Relaxed structures from a DFT study of the aqueous cleavage of the Si-O bond of Si(OSiH3)2(CH3)-OSiH3 (a cluster model of a low-k organosilicate) by acid hydrolysis with H3O⁺; 3 further explicit waters

They can include metastable forms and fragments. Learned potentials proposed many of the starting structures.

An intermediate (1 C, 21 H, 7 O and 4 Si atoms, charge +1, singlet), relaxed in B3LYP-D4 in a continuum of water:
33
pbc="F F F"
C -1.318 -1.801 -0.015
Si -0.227 -0.328 -0.231
O 1.286 -0.442 -0.838
Si 2.863 -0.242 -0.402
O 0.659 -0.879 1.646
Si 0.523 0.024 3.051
O -0.575 1.046 0.592
Si -0.993 2.635 0.476
O -3.401 0.641 -2.151
O 0.468 1.898 -3.231
O 1.51 -3.339 1.772
O -0.878 0.192 -1.837
H -0.713 -2.721 -0.054
H -2.086 -1.861 -0.799
H -1.811 -1.771 0.968
H 3.005 0.898 0.533
H 3.387 -1.476 0.229
H 3.623 0.035 -1.643
H 1.188 -0.764 4.116
H 1.213 1.319 2.88
H -0.898 0.234 3.4
H -0.927 3.214 1.836
H -2.371 2.756 -0.059
H -0.051 3.343 -0.425
H 0.962 -3.899 1.199
H -3.941 -0.15 -1.993
H -3.706 1.289 -1.494
H 1.286 1.522 -3.593
H 0.76 2.627 -2.659
H 2.397 -3.376 1.377
H 0.983 -1.834 1.711
H -1.875 0.357 -1.962
H -0.342 0.853 -2.397

The products' complex (1 C, 21 H, 7 O and 4 Si atoms, charge +1, singlet), relaxed in B3LYP-D4 in a continuum of water:
33
pbc="F F F"
C -0.092 -2.689 -2.004
Si -0.075 -1.638 -0.51
O -0.877 -2.282 0.735
Si -1.166 -2.508 2.346
O 1.421 -1.174 -0.114
Si 2.57 -0.373 0.758
O 0.392 1.764 -1.539
Si 1.362 1.916 -2.889
O 0.723 3.064 0.641
O -2.781 0.615 0.688
O -0.922 -0.189 -0.844
O -0.733 1.597 2.394
H -1.126 -2.948 -2.284
H 0.468 -3.62 -1.826
H 0.376 -2.156 -2.847
H -0.22 -1.685 3.136
H -2.559 -2.093 2.631
H -0.985 -3.942 2.662
H 3.159 0.685 -0.092
H 1.956 0.225 1.965
H 3.613 -1.347 1.152
H 2.743 2.248 -2.473
H 0.836 2.979 -3.777
H 1.315 0.606 -3.577
H 0.188 2.558 1.309
H 0.538 2.336 -0.701
H 0.345 3.957 0.627
H -1.467 1.195 1.883
H -3.325 1.326 0.31
H -0.371 0.676 -1.176
H -1.716 0.11 -0.254
H -3.407 -0.066 0.988
H -0.183 0.852 2.682
